DFT-r2SCAN run on cubic KY3F10, at 300 K finished: cubic forces at classical thermal displacements percent of harmonic = 18, four phonon percent of heat carrying phonons scattering = 11, tunnelling percent of conductivity = 18
r²SCAN+rVV10 run on 2H-WTe2 in P6_3/mmc, at 600 K finished: cubic forces at classical thermal displacements percent of harmonic = 18, four phonon percent of heat carrying phonons scattering = 7, tunnelling percent of conductivity = 0.00
DFT-r2SCAN run on rhombohedral Gd7O12 in R-3, at 600 K finished: cubic forces at classical thermal displacements percent of harmonic = 28, four phonon percent of heat carrying phonons scattering = 7, tunnelling percent of conductivity = 30
r²SCAN+U run on orthorhombic LuFeO3 in Pnma, at 600 K finished: cubic forces at classical thermal displacements percent of harmonic = 20, four phonon percent of heat carrying phonons scattering = 20, tunnelling percent of conductivity = 27
DFT-r2SCAN run on Rb2YPuO6 in Fm-3m, at 600 K finished: cubic forces at classical thermal displacements percent of harmonic = 21, four phonon percent of heat carrying phonons scattering = 17, tunnelling percent of conductivity = 10
DFT-r2SCAN run on tetragonal Ba3Sr9Al4O16F4 in P422, at 300 K finished: cubic forces at classical thermal displacements percent of harmonic = 15, four phonon percent of heat carrying phonons scattering = 13, tunnelling percent of conductivity = 24
r²SCAN+U run on rhombohedral BaNi2(PO4)2 in R-3, at 300 K finished: cubic forces at classical thermal displacements percent of harmonic = 14, four phonon percent of heat carrying phonons scattering = 8, tunnelling percent of conductivity = 5
DFT-r2SCAN run on LiBaAgGeS4 in I-4, at 300 K finished: cubic forces at classical thermal displacements percent of harmonic = 19, four phonon percent of heat carrying phonons scattering = 16, tunnelling percent of conductivity = 13
DFT-r2SCAN run on rhombohedral ZnAlPS in R3m, at 600 K finished: cubic forces at classical thermal displacements percent of harmonic = 25, four phonon percent of heat carrying phonons scattering = 16, tunnelling percent of conductivity = 1
r²SCAN+rVV10 run on monoclinic TiS3 in P2_1/m, at 600 K finished: cubic forces at classical thermal displacements percent of harmonic = 24, four phonon percent of heat carrying phonons scattering = 17, tunnelling percent of conductivity = 7
r²SCAN+rVV10 run on Ba2ZnP2 in Ibam, at 600 K finished: cubic forces at classical thermal displacements percent of harmonic = 29, four phonon percent of heat carrying phonons scattering = 10, tunnelling percent of conductivity = 14
DFT-r2SCAN run on high-temperature clinoenstatite (MgSiO3) in C2/c, at 600 K finished: cubic forces at classical thermal displacements percent of harmonic = 19, four phonon percent of heat carrying phonons scattering = 14, tunnelling percent of conductivity = 22